Compound; Space group; Method; Magnetization M [Bohr magnetons per atom]
potassium gold zirconium telluride K2Au2ZrTe4; P42/mcm; r2SCAN+rVV10; 0.00
thallium(I) phosphate; Imm2; DFT-r2SCAN; 0.00
TaO(AsO4); P4/n; DFT-r2SCAN; 0.00
TlZnGaS4; I-4; r2SCAN+rVV10; 0.00